Calculated properties

According to MS-B86bl, Ta11NbCr4 (Pm-3m, no. 221) (uniaxial strain ε = -2% along [111]) has an electronic density of states near the Fermi level (within about 0.4 eV) of 1.199 states/eV per atom. At the DFT (r2SCAN) level, RhAuCu4 (Pmmm, no. 47) (biaxial ε∥ = +3%, (001) plane) shows a calculated VBM–CBM gap of 0.00 eV. At the HSE06+D3 level, LiNCO (Cmcm, no. 63) shows a calculated min. direct gap of 7.035 eV. At the DFT (PBEsol) level, Sc5Ga3N8 (P2/m, no. 10) shows a calculated min. direct gap of 0.935 eV. According to DFT (r2SCAN), ScBiO4 (Cmmm, no. 65) (under an applied pressure of 2 GPa) has a calculated min. direct gap of 0.808 eV. According to SevenNet-l3i5 (machine-learned potential), Ga7AlP4Sb4 (R3m, no. 160) has a mean atomic volume of 24.9 Å³/atom. At the DFT (r2SCAN) level, Co2Ni3Pd3 (P2/m) (+2% uniaxial strain along [010], other dimensions held) shows a magnetic moment of 0.89 Bohr magnetons per atom. At the vdW-DF-C09 level, BiTiO3 (R-3c) shows an electronic density of states near the Fermi level (within about 0.2 eV) of 0.436 states/eV per atom. At the DFT (PBEsol) level, Bi3SbS3 (P21/m) (-2% biaxial strain in the (100) plane) (remark: doubtful: the gap is so narrow that the bands may be inverted) shows a me* of 0.23 m_e. At the DFT (PBEsol) level, CoIr3 (Pm-3m, no. 221) (biaxial ε∥ = -1.2%, (001) plane) shows a mean atomic volume of 13.0 Å³/atom. At the DFT (r2SCAN) level, CsClF6 (R-3, no. 148) shows a heat of formation of -1.30 eV/atom. At the DFT (r2SCAN) level, Sr2GeO2Te2 (C2/m, no. 12) (under an applied pressure of 1.5 GPa) shows a direction-averaged hole mass mh (harmonic mean) of 0.368 m_e. At the PET-OMat-S (machine-learned potential) level, LiNbPtZn (F-43m, no. 216) shows a vL (polycrystal) of 4.771 km s⁻¹, a transverse wave speed cT in a polycrystalline solid of 2.526 km s⁻¹ and a Debye temperature (elastic) of 341.8 K. At the SOGGA level, Zr4NiGaN2 (P-6m2, no. 187) (biaxial ε∥ = +1.5%, (0001) plane) shows a mean atomic volume of 15.3 Å³/atom. At the MACE-MPA-0 (machine-learned potential) level, CaCoNiSiGe (P4mm, no. 99) shows a lowest q = 0 optical phonon frequency ν_opt (minus sign if imaginary) of 51.91 cm-1. At the PET-OMat-S (machine-learned potential) level, MgSnZnSe3 (P3m1, no. 156) (remark: without LO-TO splitting) shows a top zone-centre optical mode of 241 cm-1. At the GAM level, RuAg6Pd2 (Immm) shows a spin polarization P close to the Fermi level of -61.24 %. At the DFT (PBEsol) level, PuSi3 (Pm-3m, no. 221) (remark: not the ground state; without LO-TO splitting) shows a top zone-centre optical mode of 298 cm-1. According to optB86b-vdW+SOC, BaCo2Si (P63/mmc, no. 194) has a magnetic moment of 0.35 Bohr magnetons per atom. According to DFT (PBEsol), Li4Tl2Al2Se3S5 (P1, no. 1) has a me* of 0.32 m_e. At the SevenNet-l3i5 (machine-learned potential) level, AcAuTeO6 (P312, no. 149) shows a lowest q = 0 optical phonon frequency ν_opt (minus sign if imaginary) of -168.3 cm-1. According to hybrid DFT (HSE06), MgV2O5 (Cmcm, no. 63) (+1.12% shear deformation between [001] and [100]) has a magnetic moment of 0.25 Bohr magnetons per atom. At the PET-OMat-S (machine-learned potential) level, CsRbPdSe2 (Imm2) shows a configurational energy relative to the ordered C2/m structure containing 71% unlike pairs of 0.285 meV per atom. According to DFT-LDA, Hf4Ru5Ga (P4/mmm) has an electronic density of states near the Fermi level (within about 0.2 eV) of 0.231 states/eV per atom. At the hybrid DFT (HSE06) level, Au2AsPS8 (P-4, no. 81) shows a calculated VBM–CBM gap of 1.38 eV. At the DFT-LDA level, C13H9BrN2O2Te (P21/c) shows a me* of 3.22 m_e. At the PET-OMat-S+D3(BJ) (machine-learned potential) level, MgCd2Hg2S5 (R3m) shows a mean atomic volume of 24.9 Å³/atom. At the CAM-B3LYP level, AgHg2InSe2S2 (Fmm2, no. 42) shows a calculated VBM–CBM gap of 3.08 eV. According to DFT (PBEsol), indium bismuthide (InBi) (Fm-3m, no. 225) has an electronic density of states near the Fermi level (within about 0.2 eV) of 0.627 states/eV per atom, a mean carrier speed at the Fermi energy of 11.17 10⁵ m/s, a GH of 10.31 GPa, an E_Hill of 28.98 GPa, an elastic constant C11 of 111.5 GPa and an elastic constant C12 of 20.27 GPa. At the HISS level, Sr2AsCl (R-3m) shows a mean atomic volume of 31.3 Å³/atom. According to DFT-LDA, Mg2Ir2Ga3 (C2/m, no. 12) (ε_biax = +2.4% in the (001) plane, all other strains zero) has an electronic density of states near the Fermi level (within about 0.2 eV) of 0.389 states/eV per atom. According to MACE-MPA-0 (machine-learned potential), K4NiPdS4 (C2/m, no. 12) has a mean atomic volume of 24.2 Å³/atom.